Calculated properties

According to DFT-PBEsol, a neutral vacant Ti site (Va_Ti) in HfTi2N3 [P-3m1, #164] (24-atom cell) has a mean outward shift of the defect site's first shell of neighbours of 0.072 Å and a largest shift of a host atom of 0.096 Å.

According to rev-vdW-DF2, a neutral Ta vacancy in TaWSSe3 [P3m1] (24-atom cell) has a density of states within about 0.4 eV of the Fermi level of 0.299 states/eV per atom.

According to DFT-PBEsol, Al on the Sn site (Al_Sn) (12-fold site) in Remeika phase La3Co4Sn13 (1 in 26) has a lattice constant a of 9.530 Å, a mean distance from the doped site to its 12 nearest neighbours of 3.197 Å and a change in volume per atom of -0.555 %.

At the DFT-PBE level, the 4H-Ge (0001) surface (13.3 Å film, hydrogen-capped) (remark: doubtful: the gap is so narrow that the bands may be crossed or inverted) shows a calculated smallest direct gap of 0.124 eV.

At the PW91 level, a slab cut parallel to the (100) plane of ordered PtGe0.5Si0.5 (about 8 Å thick ({110} on the underlying tetragonal axes)) shows a calculated band gap of 0.00 eV.

According to DFT-r2SCAN, the BaFe2PAs (100) surface [I4mm, #107] (5.8 Å film) (remark: doubtful) has a work function of 3.60 eV.

At the DFT (LDA) level, the ordered W0.5Mo0.5 (001) surface [Imma, #74] (13.5 Å film) shows a calculated band gap of 0.00 eV.

At the rSCAN level, TiHfZrNbO8 [Pmmm, #47] (remark: doubtful: it includes the strain energy of another functional's geometry) shows a formation energy of -3.42 eV per atom.

According to PBE+D3(BJ), the InGa2PSb2 (11-20) surface [P3m1, #156] (8.7 Å film) has a calculated band gap of 0.91 eV.

According to rVV10, a two-dimensional (2D) nanosheet of TaWMoS6 [Cm, #8] (1 layer) has a cleavage energy of 0.48 J/m².

According to DFT-PBE, YSc4Al3N8 [Pm, #6] has a volume of 10.9 Å³ per atom.

At the DFT-PBEsol level, MgZn4CdO6 [C2, #5] shows a density of 5.476 g/cm³, a mean distance to the nearest neighbour of 1.988 Å, a lattice constant a of 10.37 Å, a lattice constant b of 4.633 Å, a lattice constant c of 6.573 Å and a β of the conventional cell of 108.3 °.